{"compound": "h-boron nitride", "system": "boron–boron complex (B_N–B_N), at the measured lattice, charge +1, spin 1/2, about Cs symmetry, nucleus: B with 2 N at 1.41 to 1.42 Å and 1 B at 1.62 Å, 1.62 Å from the atom with the most spin, mean of 2 alike", "method": "HSE06", "remark": "in a test radical the isotropic part was over 25% off the all-electron value", "principal ¹¹B hyperfine value (smallest in size) [MHz]": -9.99, "principal ¹¹B hyperfine value (middle in size) [MHz]": -11.6, "principal ¹¹B hyperfine value (largest in size) [MHz]": -13.6, "core-polarization part of the isotropic ¹¹B hyperfine coupling [MHz]": 1.22}
{"compound": "zinc-blende gallium arsenide", "system": "boron–vacancy complex (B_Ga–V_Ga), charge -2, spin 1/2, about Cs symmetry, nucleus: B with 4 As at 2.13 to 2.16 Å, part of the defect, 2.13 Å from the atom with the most spin", "method": "HSE06", "remark": "in a test radical the isotropic part was over 25% off the all-electron value", "principal ¹¹B hyperfine value (smallest in size) [MHz]": -5.91, "principal ¹¹B hyperfine value (middle in size) [MHz]": -9.73, "principal ¹¹B hyperfine value (largest in size) [MHz]": -10.1, "core-polarization part of the isotropic ¹¹B hyperfine coupling [MHz]": 0.10}